Calculated properties

Formula	System	Theory	Remark	Result
amorphous HfO2 surface bearing 6.7 OH groups per nm²	reaction PH2(tBu) → C4H10P* + H* (by P-H scission, with the H going to the surface's O; PH2(tBu) = (tert-butyl)phosphine), 1.19 nm² surface unit cell	rev-vdW-DF2//r2SCAN+rVV10	not checked against measurements; one patch of a glass that a learned potential made; other bonds change too	reaction energy to the adsorbed products relative to the separated reactants (annealed surface) -0.03 eV
product complex for the gas-phase ligand-exchange reaction VOCl3 + Zn(C2H5)2 → VO(C2H5)Cl2 + Zn(C2H5)Cl	calculated as a singlet	ωB97X-D3(BJ)	-	Zn–Cl distance (bond formed in the reaction) 2.14 Å; Mayer bond order of the Zn–Cl bond formed in the reaction 0.94